Calculated properties

ZnO, layered hexagonal, buckling suppressed by constraint, Mg dopant on 16.7% of cation sites (-2% biaxial strain relative to the wurtzite phase's (0001) plane, one Zn40Mg8O48 SQS cell) was studied in r2SCAN+rVV10 (remark: not checked against measurements), where its energy relative to the wz film equals 343.1 meV per formula unit.